Calculated properties

V_O defect in the interface region of a-HfO2 on a-Al2O3, 3.0 Å into the amorphous HfO2 from interface 1, at a site bonded to 3 Hf by HISS (remark: one site in one model; a metastable level in HSE06; the same calculation in HSE06 missed its lab check) => trap energy ET − EV for the +1/0 transition, with respect to the a-HfO2 valence band 4.48 eV
vacuum-separated Hf0.5Zr0.5O2 (100) slab containing 6 cation planes and constructed from the non-centrosymmetric orthorhombic structure (space group Pca2_1), polar axis c, Hf and Zr in alternate planes, 1×2 cell, bare, doped with 2 Sm for Hf and 1 O vacancy per 51 Å² cell, dopants in the outermost cation layer at the face with the lower vacuum level before doping by one-shot HSE06 on r²SCAN+rVV10 orbitals and geometries (remark: not checked against measurements; the doped film is only metastable) => Sm incorporation energy from bixbyite Sm2O3 with monoclinic HfO2 formed 0.052 eV per Sm
bare Ag(111), ordered monolayer of the sulfonic acid C6H6O3S (R-SO3H → RSO3* + ½ H2, R = phenyl), 3.97 molecules per nm², 2 per cell by rev-vdW-DF2 => mean number of surface anchoring bonds 3 per molecule, mean O_ads–Ag_surf bond length 2.32 Å
wurtzite GaN (space group P63mc), As on N's site next to Ca on Ga's site, charge +2, spin 1/2, about C1 symmetry, nucleus: Ca with 6 N at 2.17 to 2.65 Å and 2 Ga at 2.55 to 2.66 Å, part of the defect, 2.76 Å from the atom with the most spin by HSE06 (remark: the isotropic part lacks core polarization) => ⁴³Ca Fermi contact coupling -4.34 MHz, anisotropic ⁴³Ca hyperfine constant b (A∥ = a + 2b) 0.27 MHz
nickel interstitial in amorphous Y2O3, charge +2, mean over cells' lowest sites by r²SCAN (remark: a learned potential made the glass) => Bader charge of Ni 1.03 e, total magnetic moment 1 Bohr magnetons
hexagonal lanthanum sesquioxide, (F_O + Y_La) complex, in its lowest form at each charge by HSE06 (remark: not checked against measurements) => minimum eigenvalue of the elastic dipole tensor P(q = -1), electron chemical potential at the VBM (positive for a defect that expands the host) 3.2 eV, second-largest principal value of the elastic dipole tensor Pij at q = -1 with the Fermi level at the valence band edge (positive sign for expansion) 6.3 eV, largest eigenvalue of the defect force-dipole tensor at charge -1, with the Fermi level at the valence band edge (positive when the defect expands the lattice) 8.1 eV
Ga vacancy near the GaN(0001)/Al2SiO5 interface, 1.5 Å into the GaN from interface 2, the N face, (000-1), of GaN against Al2SiO5, at a site bonded to 4 N by HSE06 (remark: one site in one model; the defect moves or rebonds away from this site; includes a wider rearrangement of the stack; not converged with the cell's size; this method missed its lab check; includes rebonding) => Franck–Condon (vertical) charge transition level, +4 → +3, above the GaN valence band edge 1.43 eV, energy gained by relaxing the defect in charge state +3 from the geometry of charge state +4 0.88 eV, Franck–Condon (vertical) charge transition level, +3 → +4, above the GaN valence band edge -0.46 eV, energy gained by relaxing the defect in charge state +4 from the geometry of charge state +3 1.01 eV, ΔQ (+4/+3) 9.9 amu^½ Å
ordered Ga0.875Al0.125As (space group #216), Cl_i, an ordered alloy by HSE06 (remark: a lower state may be missing; this method missed its lab check) => most positive stable charge state 1 e, lowest value of q among the stable charge states -1 e
reaction Al(Me-amd)(CH3)2* → Al(Me-amd)(CH3)* + CH3* on Al/Cu-terminated η2-CuAl(001) (axes b < c < a), Me-amd: N,N'-dimethylacetamidinate by rev-vdW-DF2 (remark: this method puts whole depositions too far uphill) => surface reaction energy ΔE, each adsorbate in its own cell -0.77 eV
Co(acac)3 adsorbed on Si-terminated CoSi2(111) precovered with 5.4 Cl per nm², 1.49 nm² cell, acac: acetylacetonate by r²SCAN+rVV10//rev-vdW-DF2 (remark: the same calculation in rev-vdW-DF2 missed its lab check on clean surfaces) => adsorption energy ΔE_ads (exothermic negative) -1.08 eV, weakening of adsorption relative to the clean surface (positive if weaker) 0.20 eV
a-InGaZnO (In:Ga:Zn = 1:2:1), Zn atom (bonded to 5 O; 4.00 Å from the defect) at an O vacancy (charge 0; the missing O was bonded to 2 Ga and 2 Zn; nearest metals Ga at 1.3 Å, Zn at 1.8 Å, Zn at 2.0 Å, Ga at 2.4 Å and Ga at 3.2 Å) by LAK on r²SCAN geometries (remark: such values missed their lab check; a learned potential made the glass; includes a lasting rearrangement of the glass) => nuclear quadrupole coupling constant C_Q of ⁶⁷Zn 8.0 MHz
a-SiO2 with 4.1 surface OH sites per nm², band of the C-C stretch of CH3 bonded to C (mixed with the N-C stretch of CH2 bonded to C and N; the lower in wavenumber of 2 such; one mode per cell) at the reacting site before the step (O)2Hf(NEtMe)2* + H2O → (O)2Hf(NEtMe)(OH)* + HNEtMe (earlier: Hf(NEtMe)4 binds at O-H and loses NEtMe as HNEtMe, then the grafted group loses NEtMe as HNEtMe to another O-H), 1.5 nm² cell by GGA-PBEsol (remark: such values missed their lab check in r2SCAN+rVV10; one small patch, and a learned potential made the glass) => ω_harm 877 cm-1
TiSi2 (titanium disilicide) (space group #70), freestanding (111) thin film (t = 1.24 nm), with a the shortest axis and c the longest, 20 atomic layers, both faces Si-terminated and cut 0.28 Å above the next Si layer, with 4.4 O atoms/nm² adsorbed in an ordered layer on the top face, 300 K, current along [1-10] by PBEsol on rescaled r²SCAN geometries (remark: not checked against measurements; partly reconstructed from the ideal cut) => width-normalized ballistic conductance at ΔEF = -0.2 eV 7.25 G₀/nm, width-normalized ballistic conductance at ΔEF = -0.1 eV 6.65 G₀/nm, width-normalized ballistic conductance at ΔEF = +0.1 eV 5.94 G₀/nm, width-normalized ballistic conductance at ΔEF = +0.2 eV 5.09 G₀/nm
GaF3 + GeH4 → GaHF2 + GeH3F (gas-phase ligand exchange) by ωB97X-D3(BJ) => ΔS‡(298 K, 1 bar) relative to separated reactants on the singlet surface -130.4 J/(mol K), ΔE_ZPE (singlet TS minus separated reactants) 5.6 kJ/mol
4H-SiC (space group P63mc), Mg on Si's site next to P on Si's site, 4H polytype, charge 0, spin 1/2, on the quasi-cubic site of Si and the quasi-cubic site of Si, about C1 symmetry, nucleus: Mg with 4 C at 2.06 to 2.19 Å, part of the defect, 2.19 Å from the atom with the most spin by PBEsol on HSE06 geometries => e²qQ/h for ²⁵Mg 12.3 MHz, atomic spin population (Voronoi partitioning) 0.042 electrons
diffusion of the interstitial N along the coincidence interface of Al3Sc(111) with Ru(0001), matched at 3:13 surface cells, rotated by 16.1°, Ru strained by 2.7% and 2.7% by r²SCAN (remark: this method missed its lab check; an idealized interface) => ΔEm ([10-1]) 1.05 eV, ΔEm ([-12-1]) 1.05 eV, migration barrier along the easiest direction, referenced to bulk -0.01 eV, migration barrier in the easiest direction minus the bulk's, plus the segregation energy -0.70 eV
Mg-W co-doped m-ZrO2 (P21/c), 6.25 cat% Mg and 6.25 cat% W, stress-free, one quasi-random Zr28Mg2W2O64 cell by r²SCAN => mean strain-clamped static permittivity, electronic plus ionic 21.2, lowest principal static dielectric constant at constant strain 17.1, middle eigenvalue of the static dielectric tensor at fixed strain 22.4, highest principal component of the static clamped-strain permittivity 24.0
gaseous In(OiPr)2, name: diisopropoxoindium by G0W0@ωB97X-D3(BJ)//ωB97X-D3(BJ) (remark: not checked against measurements) => EB of occupied level 13 (numbered from the HOMO, degenerate levels grouped) 14.6 eV, EB of occupied level 14 (numbered from the HOMO, degenerate levels grouped) 15.0 eV, EB of occupied level 15 (numbered from the HOMO, degenerate levels grouped) 15.4 eV, EB of occupied level 16 (numbered from the HOMO, degenerate levels grouped) 15.9 eV, EB of occupied level 17 (numbered from the HOMO, degenerate levels grouped) 18.8 eV, EB of occupied level 18 (numbered from the HOMO, degenerate levels grouped) 19.1 eV
the reaction Ni(CH2CHCH2)(Cp)* → Ni(CH2CCH2)(Cp)* + H* on Ni-terminated δ-Ni2Si(100) (axes b < a < c) precovered with 7.6 H per nm², 1.05 nm² cell by harmonic transition-state theory on rev-vdW-DF2 (remark: this method missed its lab check on clean surfaces' barriers; the surface itself rearranges; the layer rearranges into a higher form than its reference, and a lower one may exist; only an estimate, as no saddle converged; may be too fast, as any rise to the separated fragments isn't counted) => decadic logarithm of the reactive sticking coefficient at 300 °C in the absence of blocking by the layer 0.0
Pd substituting for one Rh atom at a depth of 1.2 Å in Rh(110) by rev-vdW-DF2 => perpendicular height of palladium measured from the outermost atoms of the clean surface -1.17 Å, off-centre displacement of the palladium atom 0.03 Å, distance between Pd and the closest Rh atom 2.65 Å, Bader charge on Pd -0.09 e, maximal displacement magnitude among host atoms 0.05 Å
a-InGaZnO (In:Ga:Zn = 2:1:2), Zn atom (bonded to 4 O; 3.88 Å from the defect) at interstitial H (charge -1; as a hydroxyl; nearest metals In at 2.6 Å, Zn at 2.6 Å, Zn at 2.6 Å, In at 2.7 Å and In at 2.8 Å) by LAK on r²SCAN geometries (remark: such values missed their lab check; a learned potential made the glass; it may ionize in a larger cell; metals trap two of the electrons, and in HSE06 such forms are almost never as stable as charge +1; the sign means little, as η is near 1) => nuclear quadrupole coupling constant C_Q of ⁶⁷Zn -19.1 MHz
HCOOH* → CHOH* + O* on Cp-precovered Ir(111) (1.9 Cp/nm²), 1.61 nm² cell by RPBE//rev-vdW-DF2 (remark: the layer has a lower arrangement that the search missed; any barrier to entering the layer is left out) => apparent activation energy relative to the gas-phase reactant 1.28 eV
the reaction Sc(acac)3* → Sc(acac)2* + acac* on Al/Sc-terminated Al3Sc(111) precovered with 1.5 acac per nm², 2.03 nm² cell, acac: acetylacetonate by rev-vdW-DF2 (remark: the saddle has no imaginary mode on a rigid slab; DFT didn't follow the whole path) => length of the breaking Sc-O bond in the transition state 3.29 Å, net atomic Bader charges summed over the adsorbate in the transition state -2.77 e, ΔE_ZPE‡ for the forward reaction -0.03 eV
theta-aluminum(III) oxide, (Hf_Al + V_O) complex, charge 0, spin 1/2, on the Al site with 6 O at a mean 1.93 Å and the O site with 3 Al at a mean 1.79 Å, about Cs symmetry, nucleus: Al with 4 O at 1.74 to 1.80 Å, 5.07 Å from the atom with the most spin, mean of 2 alike by r²SCAN on HSE06 geometries => ²⁷Al nuclear quadrupole coupling constant (NQCC) 5.13 MHz, atomic spin population (Voronoi partitioning) 0.004 electrons